DFT results

gas-phase reaction Pt(iPrCp)2 → Pt(iPrCp) + iPrCp; PBE0-D3(BJ) (remark: not checked against measurements); DH_298 (bond dissociation enthalpy) 327.4 kJ/mol; reaction entropy change at 298 K, 1 bar 234 J/(mol K)
bcc elemental iron, S(Fe); RPBE (remark: this method missed its lab check); hydrostatic strain-induced shift in formation energy at ΔV/V = -1.5% 42 meV; hydrostatic strain-induced shift in formation energy at ΔV/V = +1.5% -59 meV; change in defect formation energy at -2% biaxial strain in the (110) plane 46 meV; change in defect formation energy at +2% biaxial strain in the (110) plane -105 meV; formation energy change ΔE_form (uniaxial stress ∥ [100], -1% strain) 8 meV; formation energy change ΔE_form (uniaxial stress ∥ [100], +1% strain) -12 meV
electron-induced dipolar dissociation of gaseous SiF(OH) into F⁻ and Si(OH)⁺; CCSD(T)//ωB97X-D3(BJ) (remark: not checked against measurements); minimum energy thermochemically required for the reaction at 0 K 9.82 eV
gaseous IrBr2, name: iridium dibromide; ωB97X-D3(BJ); distance from central Ir to ligand Br 2.317 angstrom; θ_Br-Ir-Br 180 deg
bixbyite diindium trioxide, Feᵢ, +3 charge state with 5 unpaired e⁻; HSE; Fe self-force constant along the softest principal axis 13.4 eV/Å²; Fe self-force constant in the principal direction of intermediate stiffness 13.4 eV/Å²; Fe self-force constant along the stiffest principal axis 15.3 eV/Å²
amorphous phase of In-Ga-Zn-O with 2:1:2 cation stoichiometry, In atom (neighbours O at 2.05, 2.13, 2.17, 2.17 and 2.33 Å; nearest metal Ga at 2.99 Å; 4.63 Å from the defect) at an O vacancy holding one H (charge 0; as H on metal; the missing O was bonded to 3 In and 1 Ga; nearest metals Ga at 1.8 Å, In at 2.4 Å, In at 2.5 Å, In at 2.6 Å and Ga at 3.4 Å); r²SCAN (remark: a learned potential made the glass; it may ionize in a larger cell; this form is never the stable one in HSE06); N_s↑ − N_s↓ in the atom's PAW sphere 0.006 electrons; spin-up minus spin-down p occupancy of the atom's PAW sphere 0.000 electrons; d-projected spin population within the atomic PAW sphere 0.000 electrons
dissociative (e,2e) ionization of gas-phase Hf(NCO)₄ to NCO⁺ and neutral Hf(NCO)₃; ωB97M-V//ωB97X-D3(BJ) (remark: not checked against measurements); minimum energy thermochemically required for the reaction at 0 K 17.20 eV
SiH₂Cl₂/(2×1)-O/W(110) with half a monolayer of threefold-site O, adsorbed without dissociation, 0.88/nm²; r²SCAN+rVV10 (remark: at best metastable, as a reacted form is lower in r2SCAN+rVV10); net Bader charge of the adsorbate 0.01 e; ΔΦ_ads -0.54 eV